| Compound | Symmetry | Method | Remark | Energy of mixing ΔE_mix (reference states: VMoS4 and TiMoS4, both in space group C2/m) [meV atom⁻¹] |
|---|---|---|---|---|
| TiVMo2S8 | P-1 | PET-OMat-S (machine-learned potential) | doubtful: it includes the strain energy of another functional's geometry | 5.626 |